Calculated properties

According to HSE06, a Fe interstitial defect (Fe(i)) in 4H-silicon carbide (remark: a lower state may be missing; a charge may not be stable; this method missed its lab check) has a lower end of the stable charge-state range of -2 e.